Simulation summary

HSE06-D3(BJ)//r²SCAN+rVV10 run on amorphous HfO2 with 6.7 OH per nm², reaction O-H* + MoO2Cl2 → O-MoO2Cl* + HCl at a full inhibitor layer of bis(dimethylamino)dimethylsilane (bound by SiMe2(NMe2)2 + H* → SiC4H12N* + C2H7N; 1.7 per nm²), 1.19 nm² cell (remark: not checked against measurements; one patch of a glass that a learned potential made) finished: reaction energy from the separated reactants to the separated products = -0.96 eV
r²SCAN+rVV10 run on amorphous SiO₂ with 4.1 OH/nm², reaction O-[C3H9Si]* + GaMe3 → O-GaMe2* + [C3H9Si]Me (GaMe3 = trimethylgallium) at a full inhibitor layer of (dimethylamino)trimethylsilane (bound by SiMe3(NMe2) + H* → SiC3H9* + C2H7N; 2.8 per nm²), cell footprint 1.45 nm² (remark: one patch of a glass that a learned potential made; the slab has a lower form) finished: transition-state Bader charge of the reacting O atom = -1.58 e, transition-state Bader charge of the reacting Si atom = 2.88 e, transition-state Bader charge of the reacting Ga atom = 1.47 e, transition-state Bader charge of the reacting C atom = -0.62 e
transition-state theory on optB88-vdW//r²SCAN+rVV10 run on clean copper (111) surface, reaction C2H5S2* → C2H4S + SH* at a full inhibitor layer of 1,2-ethanedithiol (bound by ethanedithiol → C2H5S2* + ½ H2; 6.1 per nm²), cell footprint 1.48 nm² (remark: r2SCAN+rVV10 missed its lab check on layers' densities and losses; its electronic state is in doubt; with estimated vibrations) finished: kB T² d ln k_fwd/dT at 250 °C = 1.77 eV, log10 of the forward rate constant in s⁻¹ at 250 °C = -3.8, log10(k_−1/s⁻¹) for the reverse step at 250 °C = 4.7
transition-state theory on r²SCAN+rVV10 run on clean tungsten (110) surface, tetrakis(dimethylamido)hafnium adsorbed on a full inhibitor layer of 1-hexene (bound by BuCHCH2 → C6H11* + ½ H2; 3.4 per nm²), cell footprint 1.48 nm² (remark: not checked against measurements; with estimated vibrations) finished: molecular desorption activation energy from the local Arrhenius slope at 250 °C = 0.77 eV, log10 of the pre-exponential factor for molecular desorption in s⁻¹ at 250 °C = 19.1, lg(k_des/s⁻¹), molecular desorption, T = 150 °C = 9.9, lg(k_des/s⁻¹), molecular desorption, T = 250 °C = 11.7, lg(k_des/s⁻¹), molecular desorption, T = 350 °C = 12.9
transition-state theory on rev-vdW-DF2//r²SCAN+rVV10 run on clean (100) surface of TiN, tricarbonyl(trimethylenemethane)ruthenium adsorbed on a full inhibitor layer of 1,3-diisopropylimidazol-2-ylidene (bound by IiPr → C9H15N2* + ½ H2; 1.7 per nm²), 1.78 nm² surface unit cell, gas-phase pressure of 10 Pa (remark: not checked against measurements; its electronic state is in doubt; with estimated vibrations) finished: log10 of the equilibrium site occupancy (fraction of sites) by the intact molecule at 250 °C, neglecting reactions = -8.6
rev-vdW-DF2//r²SCAN+rVV10 run on Ru(0001) with a (2×2) overlayer of 0.25 ML O in hcp hollow sites, reaction Ru(EtCp)2 → C14H17Ru* + H* (by C-H scission, with the H going to the surface's O; Ru(EtCp)2 = bis(ethylcyclopentadienyl)ruthenium) at a full inhibitor layer of (dimethylamino)trimethylsilane (bound by SiMe3(NMe2) → SiC3H9* + C2H6N*; 1.1 per nm²), cell footprint 1.76 nm² (remark: not checked against measurements; from a constrained structure, not a true saddle; the inhibitors move aside, over an unknown barrier) finished: transition-state level, with the zero of energy at the separated reactants = 1.52 eV, transition-state energy relative to the adsorbed state = 2.35 eV, ΔE‡ shift of the TS level by the inhibitor (inhibited − uninhibited, best site on each) = 2.09 eV